{"compound": "sulfur interstitial at site 1 (2 Ti, 5 Ge and 2 Si neighbours) in an amorphous Ti0.50(Si,Ge)0.50 contact layer on Si0.5Ge0.5 (sample 22)", "method": "PET-MAD (a learned potential, unrelaxed)", "segregation energy ΔE_seg vs. bulk [eV]": 2.48}
{"compound": "B_Si at the a-Ti0.50Si0.50/Si contact (plane 5, site 1, 4 Si neighbours, sample 10)", "method": "r²SCAN", "volume expansion caused by the dopant [Å3]": -11.6, "remaining energy difference once the dopant is removed [eV]": 0.0015, "absolute residual ΔV after dopant removal [Å3]": 0.24}
{"compound": "Cu Σ3(111) grain boundary with H at interstitial site 1 and a vacancy at the loose site (2-fold supercell)", "method": "r²SCAN (CP2K, on a learned potential's structure)", "specific GB resistivity γ [fΩ m²]": 0.6145}
{"compound": "3-fold supercell of the Σ11(113) rhodium boundary with P solute occupying the compressed lattice site", "method": "PET-MAD (a learned potential)", "segregation energy normalized by the number of defects [eV]": -0.0866, "interfacial energy of the grain boundary [J/m²]": 0.39, "volume expansion per unit boundary area [angstrom]": 0.501}
{"compound": "oxygen on Nb(110)", "method": "BEEF-vdW (VASP)", "O adsorption energy at 1/4 ML coverage [eV]": -4.72, "change in work function at a coverage of 1/4 monolayer [eV]": 0.00, "wavenumber of the perpendicular mode of adsorbed O at 1/4 ML [cm-1]": 463}
{"compound": "Mo Σ9(114) GB + C_i (site 2) + S_Mo (loose site)", "method": "PET-MAD (a learned potential)", "segregation energy normalized by the number of defects [eV]": -1.03, "interfacial energy of the grain boundary [J/m²]": 0.276, "volume expansion per unit boundary area [angstrom]": 1.30}
{"compound": "Σ11(113) GB in Cu with interstitial O (site 1) and substitutional C (open site)", "method": "PET-MAD (a learned potential)", "segregation energy normalized by the number of defects [eV]": -0.859, "interfacial energy of the grain boundary [J/m²]": -2.26, "volume expansion per unit boundary area [angstrom]": 2.26}
{"compound": "a Σ5(310) grain boundary in Mo with C in hole 1", "method": "r²SCAN (VASP, on a learned potential's structure, mesh ang: 32)", "segregation energy normalized by the number of defects [eV]": -2.47}